Simulation summary

HfAuGa [F-43m] by r2SCAN => electron effective mass 0.42 m_e